[PBEsol] Si: silicon with 1 C and 3 O added, and 1 Si removed, structure 5bf772: energy relative to the starting structure = -0.20 eV
[PBEsol] Al2O3: α-Al2O3 with 1 C, 2 O and 2 H added, and 1 Al removed, in charge state −1, structure 7a33b2: energy relative to the starting structure = -1.19 eV
[r2SCAN] HfO2: monoclinic HfO2 with 1 C and 2 F added, structure ebe9c8: energy relative to the starting structure = -3.27 eV